Simulation summary

We ran HSE06 on the N–Si complex (NO–SiY) in bixbyite Y2O3 (remark: shallow levels aren't counted) and found that its lowest stable charge state is -2 e.

When the (001) surface of CaLa2MoO6 (space group P21/c) (ending in 2 O over CaMo, from the bulk band edges) is calculated with HSE06, the EA is 1.84 eV.

We ran r2SCAN on the (101) facet of U2SbN2 (space group I4/mmm) (half a layer of Sb termination above N) and found that its specific surface energy is 1.25 J/m².

We ran r²SCAN with HSE06 band edges on N on the Se site (NSe) in Na2PtSe2 (space group Cmc21) (4a (0, 0.05, 0.26), allowed μi giving the lowest defect ΔHf) and found that its formation energy ΔEf with the Fermi level at the center of the bandgap is 3.31 eV.

When the (001) facet of V2P4S13 (space group P-1) (S termination above S) is calculated with r²SCAN+rVV10, the E − E_VBM of occupied surface states is 0.35 eV and the isotropic part of the surface stress tensor (positive for tension) is 0.2 N/m.

We ran r²SCAN with HSE06 band edges on Nb vacancy in Sr2GaNbO6 (space group I4/m) and found that its unpaired-spin count for q = +2 is 1, its unpaired-spin count for q = +1 is 0.00, its unpaired-spin count for q = -1 is 0.00 and its unpaired-spin count for q = -5 is 0.00.

We ran r2SCAN on Ti3Se4 (space group P63/m) and found that its magnetization M is 0.01 Bohr magnetons per atom.

When the (010) surface of Pt6B (space group C2/c) (ending in half a plane of Pt over 2 Pt) is calculated with r2SCAN, the isotropic part of the surface stress tensor (positive for tension) is 2.0 N/m.

We ran r2SCAN on a self-trapped hole in MgAgSb (space group I-4c2) (remark: no self-trapped carrier was found) and found that its self-trapping energy EST is 0.00 eV.

We ran HSE06 on the In–vacancy complex (InSn–VSn) in α-SnO and found that its (−/3−) charge transition level above the VBM is 0.28 eV and its (−/3−) charge transition level below the CBM is 0.34 eV.

When C on the O site (CO) in Sr3WO6 (space group R-3) (Wyckoff site 18f, x = 0.03, y = 0.18, z = 0.41) is calculated with r²SCAN with HSE06 band edges (remark: further charges may be stable), the ZPL energy for hole capture by the +1 charge state is 2.54 eV, the Franck–Condon shift for hole capture at charge +1 is 1.12 eV, the luminescence band maximum for radiative capture of a hole by the defect with charge +1 is 1.42 eV and the 300 K emission peak width (FWHM) for capture of a VBM hole by the +1 charge state is 0.72 eV.

We ran r²SCAN with HSE06 band edges on Se vacancy in CaGa2Se4 (space group Fddd) (site 32h at 0.0 0.25 0.66) (remark: further charges may be stable) and found that its (2+/0) charge transition level above the VBM is 1.25 eV, its (2+/0) charge transition level below the CBM is 1.79 eV, its (0/−) charge transition level above the VBM is 2.28 eV, its (0/−) charge transition level below the CBM is 0.75 eV, its (−/2−) charge transition level above the VBM is 2.45 eV and its (−/2−) charge transition level below the CBM is 0.59 eV.

When a missing Cd atom (VCd) in Cd2AsCl2 (space group P21/c) (4e position (0.44, 0.59, 0.24), grown under conditions most conducive to this defect) is calculated with r²SCAN+rVV10 with HSE06 band edges (remark: further charges may be stable), the formation energy ΔEf with the Fermi level at the center of the bandgap is 0.82 eV.

We ran r2SCAN on the (10-10) surface of Ba2MgH6 (space group P-3m1) (ending in BaH over 2 H) and found that its E − E_VBM of occupied surface states is 0.11 eV and its isotropic part of the surface stress tensor (positive for tension) is 0.3 N/m.

When the (010) facet of ZrVO4 (space group P2/c) (2 O termination above Zr, from the bulk band edges) is calculated with r²SCAN+U, the EA is 5.05 eV.

We ran r2SCAN on the (001) facet of LaSiP3 (space group P21/c) (P termination above Si) and found that its specific surface energy is 0.97 J/m².

When Nb on the Ti site (NbTi) in orthorhombic perovskite BaTiO3 is calculated with HSE06 (remark: further charges may be stable; By its imaginary polar vibration the perfect crystal would distort at 0 K, and these numbers are for the undistorted form), the ZPL energy for hole capture by the 0 charge state is 3.41 eV, the Franck–Condon shift for hole capture at charge 0 is 0.84 eV, the mean phonon energy ħω for hole capture at q = 0 is 80 meV, the lower bound to the Huang-Rhys S factor for hole capture at a centre in charge state 0 is 10.5, the crossing-point barrier for nonradiative multiphonon hole capture by the center in charge state 0 is 1.95 eV and the luminescence band maximum for radiative capture of a hole by the defect with charge 0 is 2.56 eV.

We ran HSE06 on the In–Zr complex (InHf–ZrHf) in m-HfO2 (remark: the host may rearrange around In_Hf(+1)) and found that its binding energy Eb (positive = bound) for In_{Hf}^{+} + Zr_{Hf}^{0} -> (In_{Hf}–Zr_{Hf})^{+} is -0.03 eV.

We ran r2SCAN on dilute-limit Te incorporation in Pd16S7 (space group I-43m) (remark: it replaces S; with a chemical potential of -0.89 eV for the replaced atom) and found that its enthalpy of dissolution of the solute from its elemental form is -0.42 eV.

When the Au–Na complex (Au_{Si}–Na_{i}) in diamond cubic Si (space group Fd-3m) is calculated with HSE06 (remark: another spin is within 0.1 eV), the M_tot (q = +1) is 1 μ_B and the M_tot (q = 0) is 0 μ_B.

We ran r2SCAN on the (101) facet of Sc4HfAg3 (space group P4/mmm) (Sc termination above Ag) and found that its vacuum work function is 3.54 eV.

When S on the F site (SF) in C20H10F2N2O2 (space group P-1) is calculated with r²SCAN+rVV10 with HSE06 band edges, the (0/−) charge transition level above the VBM is 2.04 eV and the (0/−) charge transition level below the CBM is 1.71 eV.

When Sm on the Th site (SmTh) in TlCuThSe3 (space group Cmcm) is calculated with r²SCAN+rVV10 with HSE06 band edges (remark: 4f levels left out), the (0/−) charge transition level above the VBM is 0.03 eV and the (0/−) charge transition level below the CBM is 2.23 eV.

We ran r2SCAN on the (021) facet of MoAl4 (space group Cm) (Al termination above Al and MoAl2) and found that its vacuum work function is 4.34 eV.